Calculated properties

Formula; Space group; Theory; Volume [Å³/atom]
W4MoCAs4; P3m1; PBEsol; 14.6